Simulation summary

We ran r²SCAN+rVV10 shifted to the HSE06 gap on C14H12FNO2 (Pc) and found that its Abbe's number is 11.